Computed values

- GeIr4Si (space group Pmn21): PBEsol volume per atom 13.7 Å^3/atom
- Ag6Al6MoTi2W (space group Fmmm), -2.4% uniaxial strain along [010]: PBEsol volume per atom 15.8 Å^3/atom
- intermetallic NbIrCu4 (space group F-43m): r2SCAN+rVV10 volume per atom 12.5 Å^3/atom
- intermetallic TaCo (space group Pnma): r2SCAN volume per atom 14.1 Å^3/atom